Compound & Case & Method & Remark & r(Si–O) (newly formed bond, product) [Å] & r(O–H) (newly formed bond, product) [Å] \\
\hline
amorphous SiO2 with 4.1 OH per nm² & etch step (*O)3Si(OH) + H3PO4(g) → (*O)2Si(OH)(OPO(OH)2) + *OH (H3PO4 breaking the Si-O back bond), at the Si that starts bonded to O at 1.59, O at 1.62, O at 1.64 and O at 1.65 Å, whose 1.65 Å bond breaks, 1.45 nm² cell & r²SCAN+rVV10 & one patch of a glass that a learned potential made; one site of one small amorphous model; the surface is metastable, as it has a lower form & 1.65 & 0.99 \\